## monoclinic AuY4O7 (C2/m)
r2SCAN meta-GGA results
wavelength of the dip in reflectivity: 660 nm
R at the reflectance dip: 10 %

## cubic Mn5NiS8 (F-43m)
r2SCAN meta-GGA results
wavelength of the dip in reflectivity: 740 nm
R at the reflectance dip: 27 %

## orthorhombic Zn2AuSr2 (Amm2)
r2SCAN meta-GGA results
wavelength of the dip in reflectivity: 470 nm
R at the reflectance dip: 45 %

## Y2SbS (R-3m)
r2SCAN+rVV10 results
wavelength of the dip in reflectivity: 570 nm
R at the reflectance dip: 27 %